DFT results

## BiSbSe3 [No. 31], neutral V_Se (site 3 of 6), 40-atom supercell, referenced to the pure elements
TPSS results
remark: doubtful: it includes the strain energy of another functional's geometry
formation energy: 1.52 eV

## HgPb7Te8 [No. 47], Al_Pb (site 2 of 4), site fraction 1/14
HSE06 results
theoretical widest gap near the Fermi level: 0.229 eV
theoretical gap between filled and empty levels: 0.000 eV